Simulation summary

Calculations on Bi substituting for Al (site 4 of 7) in MoAl4 [Cm] (1 in 24) with DFT (r2SCAN) yield a substitution energy of 1.44 eV. With DFT (r2SCAN), we obtain for a neutral Zr vacancy (15-fold site) in Zr3InC [C2/m] (30-atom cell) an average outward movement of the atoms coordinating the defect site of 0.083 Å and a maximum change in position of a host atom of 0.227 Å. Calculations on TiTa5NiPt [Pmm2] with EAM (force field) yield a G_H of 39.05 GPa, a Young's modulus (Voigt–Reuss–Hill average) of 107.5 GPa, a highest Gamma-point phonon wavenumber of the calculated cell of 346.2 cm-1, a ΔE_mix vs. P-4m2 TiTa5Pt2 and P-4m2 TiTa5Ni2 of 5.250 meV per atom, a polycrystalline Poisson's ratio ν (Hill average) of 0.377 and a longitudinal sound velocity v_l (polycrystalline) of 3.694 km/s. Calculations on the (110) surface of Ta5Ru3 [P4/mmm] (4.5 Å film) with HISS yield a vacuum work function of 4.44 eV.